Computed values

Compound & Symmetry & Functional & E$_{f}$ [eV atom⁻¹] \\
\hline
intermetallic SrPt$_{2}$Al$_{4}$ & Pnma & r²SCAN & -0.84 \\
copper manganese telluride Cu$_{3}$MnTe$_{4}$ & P$\bar{4}$3m & r2SCAN+rVV10 & -0.18 \\
zirconium nickel palladium arsenide Zr$_{3}$Ni$_{3}$PdAs$_{4}$ & Pm & r²SCAN & -0.87 \\
intermetallic Y$_{4}$Pd$_{2}$In$_{5}$ & P2/m & r²SCAN & -0.72 \\
CsInPu2Cl8 & P2/m & r2SCAN+rVV10 & -2.15 \\
LaCo$_{2}$B$_{2}$C & I4/mmm & r²SCAN & -0.29 \\
intermetallic Ca$_{3}$RhZn$_{3}$ & C2/m & r²SCAN & -0.36 \\
CuP$_{2}$Se & Pbca & r2SCAN+rVV10 & -0.17 \\